Simulation summary

## the reaction Ni(CH2CHCH2)(Cp)* → Ni(CH2CCH2)(Cp)* + H* on Si-terminated NiSi2(111) precovered with 5.2 CH2CHCH2 per nm², 1.15 nm² cell
RPBE//rev-vdW-DF2 results
remark: the layer has a lower arrangement that the search missed; the surface itself rearranges; counts from the reactant's rearranged layer; the top may be too high, as its layer is in a higher form than the reactant's; the search may have missed a lower arrangement of the layer
energy of the activated complex relative to the reactant in the gas phase: 3.95 eV

## gaseous RhCp(CNMe), name: (cyclopentadienyl)(methyl isocyanide)rhodium
binary-encounter-Bethe (BEB) theory on G0W0 levels//ωB97X-D3(BJ) results
remark: not checked against measurements; a ground state's spin is unsure
electron-impact TICS at 8 eV: 0.657 Å²
electron-impact TICS at 10 eV: 2.29 Å²
electron-impact TICS at 12 eV: 4.10 Å²
electron-impact TICS at 15 eV: 7.42 Å²
electron-impact TICS at 20 eV: 13.0 Å²
electron-impact TICS at 30 eV: 20.9 Å²

## rutile SnO2 (P42/mnm), Mn on Sn's site, charge -1, spin 2, about C2h symmetry, nucleus: Sn with 6 O at 2.01 to 2.09 Å, 3.16 Å from the atom with the most spin, mean of 2 alike
r²SCAN on HSE06 geometries results
∫(ρ↑ − ρ↓) dV over the atom's Voronoi cell: 0.005 electrons

## 4H-SiC (P63mc, No. 186), As_Si–N_i complex, 4H polytype, charge +1, C1 symmetry, local vibrational mode: the 4th highest of 4, in a phonon gap
DFT-r2SCAN results
remark: its lab check passed, but had no case like this
ω_harm: 666 1/cm
harmonic LVM frequency (defect nitrogen as ¹⁵N instead of ¹⁴N): 662 1/cm

## amorphous oxide with a metal composition of In:Ga:Zn = 5:1:3, In atom (bonded to 5 O; 3.61 Å from the defect) at an O vacancy (charge +2; the missing O was bonded to 2 In and 2 Zn; nearest metals In at 2.1 Å, Zn at 2.2 Å, In at 2.6 Å, Zn at 2.8 Å and In at 3.4 Å)
HSE06 on r²SCAN geometries results
remark: such values missed their lab check, which had only other elements; a learned potential made the glass
¹¹⁵In NQCC (C_Q): 133 MHz

## the reaction Si2H6* → SiH3SiH2* + H* on Ni/Si-terminated NiSi(111) precovered with 8.6 CO per nm², 1.16 nm² cell
RPBE//rev-vdW-DF2 results
remark: the surface itself rearranges; the layer rearranges into a higher form than its reference, and a lower one may exist
reverse Ea relative to isolated adsorbed products: 1.26 eV
energy of the activated complex relative to the reactant in the gas phase: 1.85 eV

## Ti(NMe2)4 adsorbed on bare GaN(10-10), molecularly adsorbed at 1.01 per nm²
r²SCAN+rVV10 results
remark: partly dissociated, with a bond stretched by over 18%
length of the shortest adsorbate-to-surface Ti-N bond: 2.02 angstrom
length of the shortest adsorbate-to-surface N-Ga bond: 1.96 angstrom
maximum adsorption-induced Ti–N bond length change: 0.399 angstrom
maximum adsorption-induced C–N bond length change: 0.036 angstrom

## the reaction MoF5* + SiCl3* → MoF4* + SiCl3F* on Si-terminated Mo5Si3(110)
r²SCAN+rVV10//rev-vdW-DF2 results
remark: the same calculation in rev-vdW-DF2 missed its lab check; a much lower path may exist; further bonds break past the saddle
reaction barrier referenced to the separately adsorbed reactants: 1.63 eV

## substrate-free film of 8 cation planes cut parallel to (100) from a halite-type AlN crystal (Fm-3m), 2 by 2 cell, each surface having taken up 2 H2O for every 32 Å²
r²SCAN+rVV10 results
remark: not checked against measurements
energy difference between the parent bulk and wurtzite (P63mc), parent minus wurtzite: 289.1 meV per cation

## Si nitride Si-N scission by H3PO4 (Si(NH2)2(OH)-NHSiH3 cluster, aqueous phase), 1 M etchant, no further explicit water, associative path
LC-ωPBE-D3(BJ)/SMD//B3LYP-D4 results
remark: this method missed its lab check
reactant-complex free energy at 25 °C, referenced to the free reactants: -31.6 kJ mol⁻¹
G(TS1) − G(separated reactants) for Si–O bond formation with H transfer at 25 °C: -11.2 kJ mol⁻¹
ΔG of the first intermediate (adduct) vs. separated reactants at 25 °C: -84.7 kJ mol⁻¹
relative Gibbs energy of the adduct INT2 (25 °C, separated reactants as zero): -51.4 kJ mol⁻¹
Gibbs free energy of TS3 (H transfer) relative to the separated reactants at 25 °C: -46.7 kJ mol⁻¹
relative Gibbs energy of intermediate 3 (adduct, 25 °C, separated reactants = 0): -65.2 kJ mol⁻¹

## V_O defect in the interface region of HfO2 on GaN(0001), 3.0 Å into the amorphous HfO2 from interface 1, the Ga face, (0001), of GaN against HfO2, total charge +1, reaction: H in the O vacancy → the vacancy + H on a nearby anion
HISS results
remark: one path at one site in one model; not checked against measurements
Ea (forward): 3.18 eV

## the reaction Mo(CH2CHCH2)Cp(CO)2* → Mo(cyclo[CCHCHCHCH])(CH2CHCH2)(CO)2* + H* on Mo(110) precovered with 4.6 O per nm², 1.75 nm² cell
harmonic transition-state theory on r²SCAN+rVV10//rev-vdW-DF2 results
remark: the same calculation in rev-vdW-DF2 missed its lab check on clean surfaces' barriers; the barrier may be too high, as the path starts above the reactants' lowest state; may be too fast, as any rise to the separated fragments isn't counted
log10 kf(200 °C) in s⁻¹: -2.3
log10 kf(300 °C) in s⁻¹: 0.3
log10 kf(400 °C) in s⁻¹: 2.1